Simulation summary

vdW-DF-cx predicts that cubic KBa2ReO6 in Fm-3m, No. 225 has an E_form of -2.52 eV atom⁻¹.
HSE06 predicts that trigonal BaSr2S3 in P-3m1, No. 164 (remark: doubtful: it includes the strain energy of another functional's geometry) has an E_form of -2.29 eV atom⁻¹.